DFT results

| formula | symmetry | functional | formation energy [eV/atom] |
|---|---|---|---|
| LaAl$_{2}$Si$_{2}$ | P$\bar{3}$m1, no. 164 | r²SCAN | -0.46 |